DFT results

When V⁺ production in the gas phase through e⁻ + VF → V⁺ + F + 2e⁻ is calculated with CCSD(T)//ωB97X-D3(BJ) (remark: not checked against measurements), the thermodynamic energy threshold E_thr at 0 K is 12.43 eV.
When the gas-phase reaction AlH2(dmap) → AlH(CH3N(CH2)CH2CH(CH3)O) + H2 (dmap: 1-dimethylamino-2-propoxide) is calculated with ωB97M-V//PBE0-D3(BJ) (remark: this method missed its lab check on main-group barriers), the ΔH‡ at 298 K for one step is 228.2 kJ/mol.
We ran r²SCAN on the twin boundary on (21-33) in WC-type TaN (remark: not checked against measurements; a lower structure may exist; the cut leaves faces that lie above the crystal's plain ones) and found that its interfacial work of separation is 3.98 J/m2.
When N on Al's site in wurtzite AlN (P63mc) (charge -3, spin 1/2, about C1 symmetry, nucleus: Al with 5 N at 1.83 to 2.17 Å, 1.97 Å from the atom with the most spin) is calculated with PBEsol on HSE06 geometries, the quadrupole coupling constant C_Q(²⁷Al) is -7.37 MHz and the spin density integrated over the atom's Voronoi cell is 0.003 electrons.
When Hf0.5Zr0.5O2 in the polar orthorhombic Pca2_1 structure with W replacing 6.25% of the cations and 3.12% of the cation sites left empty for charge compensation (no applied stress, one SQS realization with cell contents Zr15Hf14W2O64) is calculated with r2SCAN+rVV10, the crystal density is 8.197 g/cc and the effective polar phonon wavenumber is 303 cm^-1.
When the Va_O-Si_Al associate in sapphire (Al2O3) (charge -2, spin 1/2, about C1 symmetry, nucleus: Si with 1 O at 1.90 Å, part of the defect and with the most spin) is calculated with r2SCAN on HSE06 geometries, the spin density integrated over the atom's Voronoi cell is 0.596 electrons.
When the H⁺ + B + 2e⁻ channel in the electron ionization of gas-phase BH is calculated with CCSD(T)//ωB97X-D3(BJ) (remark: not checked against measurements), the thermodynamic energy threshold E_thr at 0 K is 17.10 eV.
When the HF/InAs(110) adsorption system with a bare substrate (associative (non-dissociative) adsorption at 0.64 nm⁻²) is calculated with HSE06-D3//r2SCAN+rVV10 (remark: the same calculation in r2SCAN+rVV10 missed its lab check), the adsorption energy, defined as E(adsorbate/surface) − E(surface) − E(free adsorbate) is -0.50 eV.
We ran PBEsol + Boltzmann transport with a constant mean free path on NiAs-type NiBi (r2SCAN-optimized geometry) (remark: not checked against measurements) and found that its three-axis-averaged transverse orbital Δρ/ρ(0) at Bℓ = 100 T nm (ℓ the mean free path) is 0.94 %, its three-axis-averaged transverse orbital Δρ/ρ(0) at Bℓ = 1000 T nm (ℓ the mean free path) is 28 %, its ordinary (orbital) longitudinal magnetoresistance averaged over three axes at a field–mean-free-path product of 100 T nm is 0.45 % and its ordinary (orbital) longitudinal magnetoresistance averaged over three axes at a field–mean-free-path product of 1000 T nm is 12 %.
When the reaction Rh(acac)3* → Rh(acac)2* + acac* on Si-terminated MnP-type RhSi(011) (axes b < a < c) precovered with 2.5 N(CH3)2 per nm² (1.58 nm² cell, acac: acetylacetonate) is calculated with RPBE//rev-vdW-DF2 (remark: a lower path may have been missed; any barrier to entering the layer is left out), the saddle-point energy with respect to the gaseous reactant is 3.89 eV.
We ran r2SCAN+rVV10 on a free-standing (-111) slab of monoclinic (P21/c) HfO2 with 8 cation layers (adsorbate-free) (remark: this method missed its lab check) and found that its expansion (+) or contraction (−) of the 1–2 cation layer spacing relative to bulk (numbering starts at the outermost layer, both faces averaged) is 0.5 %, its expansion (+) or contraction (−) of the 2–3 cation layer spacing relative to bulk (numbering starts at the outermost layer, both faces averaged) is 0.1 %, its expansion (+) or contraction (−) of the 3–4 cation layer spacing relative to bulk (numbering starts at the outermost layer, both faces averaged) is 0.1 % and its expansion (+) or contraction (−) of the 4–5 cation layer spacing relative to bulk (numbering starts at the outermost layer, both faces averaged) is 0.0 %.
When the F + Re system (two neutral atoms in free space) (in the lowest electronic state located) is calculated with scalar-relativistic r2SCAN, the highest occupied molecular orbital (HOMO) energy at r = 0.2 Å is -5.08 eV, the highest occupied molecular orbital (HOMO) energy at r = 0.25 Å is -5.16 eV, the highest occupied molecular orbital (HOMO) energy at r = 0.3 Å is -4.63 eV, the highest occupied molecular orbital (HOMO) energy at r = 0.35 Å is -4.12 eV, the highest occupied molecular orbital (HOMO) energy at r = 0.4 Å is -4.15 eV and the highest occupied molecular orbital (HOMO) energy at r = 0.45 Å is -4.13 eV.